| crystal | system | method | remark | segregation energy of Ca from the film's middle, negative if favorable [eV per Ca] |
|---|---|---|---|---|
| freestanding anatase (I41/amd) TiO2 (101) slab with 6 cation layers | 1 Ca_Ti and 1 V_O in a bare 2×1 cell of 39 Å², dopants in the first subsurface cation layer | one-shot HSE06 on r²SCAN+rVV10 orbitals and geometries | the same calculation in r2SCAN+rVV10 missed its lab check | -0.070 |
| free-standing (001) slab of monoclinic (P21/c) ZrO2 with 6 cation layers | 2×1, no adsorbates, 1 Ca_Zr + 1 V_O / 54 Å², dopants in the outermost cation layer | LDA on r²SCAN+rVV10 geometries | the same calculation in r2SCAN+rVV10 missed its lab check; the doped film is only metastable with the dopants in the middle | -1.792 |